DFT results

When a neutral V_Ni center in monoclinic MgNiGe2O6 (C2/c) (Ni-rich conditions) is calculated with r2SCAN+U, the E_f is 5.94 eV.
We ran r²SCAN on a neutral V_Al center in cubic Sc6Rh7Al16 (Fm-3m) (Al-rich conditions) and found that its E_f is 2.05 eV.
We ran r²SCAN on a neutral Cd vacancy in CdO (Fm-3m) (Cd-rich) and found that its E_f is 4.45 eV.
When a neutral V_O center in trigonal In2Ga4O9 (P-3c1) (O-rich conditions) is calculated with r²SCAN, the E_f is 4.40 eV.
When a neutral V_Al center in orthorhombic KAlSb4 (Pnma) (Al-rich conditions) is calculated with r2SCAN+rVV10, the E_f is 1.75 eV.
We ran r2SCAN+rVV10 on a neutral V_Te center in rhombohedral TlSbTe2 (R-3m) (Te-rich conditions) and found that its E_f is 1.65 eV.
We ran r²SCAN on a neutral Ge vacancy in Hf3GeN2 (P63/mmc) (Ge-rich) and found that its E_f is 1.55 eV.
We ran r²SCAN on a neutral V_O center in tetragonal LaZnSbO (P4/nmm) (O-rich conditions) and found that its E_f is 6.05 eV.